Within DFT-r2SCAN, orthorhombic CsPbBr<sub>3</sub> is found to have a computed minimum direct band gap of 3.365 eV.

rhombohedral Ti<sub>2</sub>ScN (R3m) was studied in DFT-HSE06, where its density of states within about 0.2 eV of the Fermi energy equals 0.554 states/eV per atom and its avg. Fermi velocity v<sub>F</sub> equals 3.132 10⁵ m/s.

monoclinic ZrTi<sub>2</sub>Se<sub>6</sub> (C2/m) (under biaxial strain of +2% in the (001) plane) was studied in HSE06+D3(BJ) (remark: doubtful), where its computed minimum direct band gap equals 0.504 eV.

Within revPBE0, orthorhombic CdHg<sub>3</sub>S<sub>4</sub> (Amm2) is found to have a computed E<sub>g</sub> of 1.50 eV.